Calculated properties

r2SCAN ΔSCF on r2SCAN+rVV10 geometries run on adsorbate-free Ru (0001) facet, surface Ru atom (bonded to 9 Ru, and to Cl and Al of the adsorbate; level with the adsorbate-free surface's top heavy atom) beside intact adsorbed AlMe2Cl, coverage = 0.99/nm2 (remark: its lab check passed, but had no case like this; at best metastable, as a reacted form is lower) finished: core-level Ru 3d5/2 binding energy (from the Fermi level, calibrated to one measured line) = 279.72 eV, core-level Ru 3d5/2 binding-energy shift (relative to the substrate's own line) = -0.28 eV, initial-state part of the Ru 3d5/2 shift (relative to the substrate's own line) = -0.26 eV, final-state (screening) part of the Ru 3d5/2 shift (relative to the substrate's own line) = -0.02 eV